* a-InGaZnO (In:Ga:Zn = 2:1:1), In atom (bonded to 6 O; 3.86 Å from the defect) at an O vacancy (charge 0; the missing O was bonded to 1 In and 2 Ga; nearest metals In at 1.5 Å, Ga at 1.7 Å, Ga at 2.8 Å, Zn at 3.2 Å and Zn at 3.3 Å): r²SCAN (remark: such values missed their lab check, which had only other elements; a learned potential made the glass) quadrupole coupling C_Q of ¹¹⁵In 159 MHz, field-gradient asymmetry η 0.61
* a-InGaZnO (In:Ga:Zn = 1:3:6), In atom (with a share of the trapped electrons; neighbours O at 2.09, 2.20, 2.20 and 2.26 Å; nearest metal Zn at 2.61 Å; 4.48 Å from the defect) at interstitial H (charge -1; as a hydroxyl; nearest metals Zn at 2.4 Å, Zn at 2.4 Å, Zn at 2.6 Å, Ga at 2.7 Å and Ga at 2.8 Å): r²SCAN (remark: such values missed their lab check, which had only other elements; a learned potential made the glass; metals trap two of the electrons, and in HSE06 such forms are almost never as stable as charge +1; includes a lasting rearrangement of the glass) quadrupole coupling C_Q of ¹¹⁵In -236 MHz, field-gradient asymmetry η 0.76
* amorphous In-Ga-Zn oxide (In:Ga:Zn = 2:1:2), In atom (bonded to 5 O at 2.09 to 2.24 Å), defect-free, quenched sample 3: LAK on r2SCAN geometries (remark: such values missed their lab check, which had only other elements; a learned potential made the glass) quadrupole coupling C_Q of ¹¹⁵In -164 MHz
* a-InGaZnO (In:Ga:Zn = 3:1:2), In atom (bonded to 5 O; 2.53 Å from the defect) at interstitial H (charge +1; as a hydroxyl; nearest metals Zn at 2.4 Å, In at 2.5 Å, Ga at 2.6 Å, Ga at 2.9 Å and In at 2.9 Å): HSE06 on r2SCAN geometries (remark: such values missed their lab check, which had only other elements; a learned potential made the glass; includes a lasting rearrangement of the glass) quadrupole coupling C_Q of ¹¹⁵In 80 MHz
* a-InGaZnO (In:Ga:Zn = 10:1:1), In atom (bonded to 6 O; 3.61 Å from the defect) at interstitial H (charge -1; as H on metal; nearest metals In at 1.9 Å, In at 2.2 Å, In at 2.6 Å, In at 3.2 Å and In at 3.3 Å): r²SCAN (remark: such values missed their lab check, which had only other elements; a learned potential made the glass; usually not the lowest form at this charge) quadrupole coupling C_Q of ¹¹⁵In 178 MHz, field-gradient asymmetry η 0.80
* amorphous In-Ga-Zn oxide (In:Ga:Zn = 4:1:1), In atom (bonded to 5 O; 3.51 Å from the defect) at an O vacancy (charge 0; the missing O was bonded to 2 In, 1 Ga and 1 Zn; nearest metals Ga at 1.3 Å, In at 2.0 Å, In at 2.4 Å, Zn at 2.5 Å and In at 3.5 Å): r²SCAN (remark: such values missed their lab check, which had only other elements; a learned potential made the glass) quadrupole coupling C_Q of ¹¹⁵In -189 MHz, field-gradient asymmetry η 0.52
* amorphous-phase InGaZnO₄, In atom (bonded to 5 O; 3.35 Å from the defect) at interstitial H (charge -1; as a hydroxyl; nearest metals Ga at 2.7 Å, In at 2.8 Å, In at 2.8 Å, Zn at 2.9 Å and In at 2.9 Å): r²SCAN (remark: such values missed their lab check, which had only other elements; a learned potential made the glass; it may ionize in a larger cell; metals trap two of the electrons, and in HSE06 such forms are almost never as stable as charge +1) quadrupole coupling C_Q of ¹¹⁵In -238 MHz, field-gradient asymmetry η 0.78
* amorphous indium-gallium oxide (3:1 In:Ga), In atom (with a share of the trapped electrons; neighbours O at 2.17, 2.25, 2.26, 2.28 and 2.42 Å; nearest metal In at 3.11 Å; 3.41 Å from the defect) at interstitial H (charge -1; as a hydroxyl; nearest metals In at 2.5 Å, In at 2.5 Å, In at 2.8 Å, In at 3.0 Å and In at 3.1 Å): r²SCAN (remark: such values missed their lab check, which had only other elements; a learned potential made the glass; it may ionize in a larger cell; metals trap two of the electrons, and in HSE06 such forms are almost never as stable as charge +1; includes a lasting rearrangement of the glass) quadrupole coupling C_Q of ¹¹⁵In -167 MHz, field-gradient asymmetry η 0.78
* a-InGaZnO (In:Ga:Zn = 3:1:1), In atom (bonded to 5 O; 2.99 Å from the defect) at interstitial H (charge -1; as a hydroxyl; nearest metals Ga at 2.5 Å, In at 2.7 Å, In at 3.0 Å, In at 3.0 Å and In at 3.3 Å): r²SCAN (remark: such values missed their lab check, which had only other elements; a learned potential made the glass; it may ionize in a larger cell; metals trap two of the electrons, and in HSE06 such forms are almost never as stable as charge +1; includes a lasting rearrangement of the glass) quadrupole coupling C_Q of ¹¹⁵In 192 MHz, field-gradient asymmetry η 0.39
* amorphous indium-zinc oxide (1:3 In:Zn), In atom (bonded to 6 O; 3.92 Å from the defect) at interstitial H (charge -1; as a hydroxyl; nearest metals Zn at 2.2 Å, Zn at 2.4 Å, Zn at 2.4 Å, Zn at 2.4 Å and Zn at 2.4 Å): HSE06 on r2SCAN geometries (remark: such values missed their lab check, which had only other elements; a learned potential made the glass; it may ionize in a larger cell; metals trap two of the electrons, and in HSE06 such forms are almost never as stable as charge +1) quadrupole coupling C_Q of ¹¹⁵In 150 MHz
* a-InGaZnO (In:Ga:Zn = 4:2:3), In atom (bonded to 5 O at 2.07 to 2.28 Å), defect-free, quenched sample 2: r²SCAN (remark: such values missed their lab check, which had only other elements; a learned potential made the glass) quadrupole coupling C_Q of ¹¹⁵In -293 MHz, field-gradient asymmetry η 0.68
* amorphous In-Ga-Zn oxide (In:Ga:Zn = 1:1:2), In atom (bonded to 6 O; 3.92 Å from the defect) at an O vacancy holding one H (charge -1; as H on metal; the missing O was bonded to 3 In and 1 Zn; nearest metals Zn at 1.9 Å, In at 2.2 Å, In at 2.6 Å, In at 3.1 Å and Zn at 3.7 Å): LAK on r2SCAN geometries (remark: such values missed their lab check, which had only other elements; a learned potential made the glass; metals trap two of the electrons, and in HSE06 such forms are almost never as stable as charge +1; includes a lasting rearrangement of the glass) quadrupole coupling C_Q of ¹¹⁵In 164 MHz
* a-InGaZnO (In:Ga:Zn = 5:1:6), In atom (bonded to 6 O; to 5 O without the defect; 3.07 Å from the defect) at interstitial H (charge -1; as a hydroxyl; nearest metals Zn at 2.1 Å, In at 2.4 Å, Zn at 2.5 Å, Zn at 2.6 Å and Zn at 2.9 Å): r²SCAN (remark: such values missed their lab check, which had only other elements; a learned potential made the glass; the structure isn't a minimum in HSE06; it may ionize in a larger cell; metals trap two of the electrons, and in HSE06 such forms are almost never as stable as charge +1; includes a lasting rearrangement of the glass) quadrupole coupling C_Q of ¹¹⁵In 108 MHz, field-gradient asymmetry η 0.85
* amorphous indium-zinc oxide (2:1 In:Zn), In atom (bonded to 5 O; 3.90 Å from the defect) at interstitial H (charge +1; as a hydroxyl; nearest metals Zn at 2.3 Å, In at 2.6 Å, In at 2.7 Å, In at 2.8 Å and In at 2.8 Å): LAK on r2SCAN geometries (remark: such values missed their lab check, which had only other elements; a learned potential made the glass) quadrupole coupling C_Q of ¹¹⁵In -259 MHz
* amorphous indium-gallium oxide (2:1 In:Ga), In atom (bonded to 4 O; 3.40 Å from the defect) at an O vacancy holding two H (charge 0; as two H on metals; the missing O was bonded to 3 In and 1 Ga; nearest metals Ga at 1.9 Å, In at 2.2 Å, In at 2.3 Å, In at 2.5 Å and In at 3.4 Å): r²SCAN (remark: such values missed their lab check, which had only other elements; a learned potential made the glass) quadrupole coupling C_Q of ¹¹⁵In 114 MHz, field-gradient asymmetry η 0.83
* a-InGaZnO (In:Ga:Zn = 5:1:3), In atom (bonded to 6 O; to 5 O without the defect; 2.69 Å from the defect) at interstitial H (charge +1; as a hydroxyl; nearest metals Zn at 2.3 Å, In at 2.6 Å, In at 2.7 Å, In at 2.8 Å and In at 2.9 Å): r²SCAN (remark: such values missed their lab check, which had only other elements; a learned potential made the glass; the sign means little, as η is near 1) quadrupole coupling C_Q of ¹¹⁵In 222 MHz, field-gradient asymmetry η 1
* amorphous-phase In₂O₃, In atom (bonded to 5 O at 2.09 to 2.15 Å), defect-free, quenched sample 2: r²SCAN (remark: such values missed their lab check, which had only other elements; a learned potential made the glass) quadrupole coupling C_Q of ¹¹⁵In 258 MHz, field-gradient asymmetry η 0.63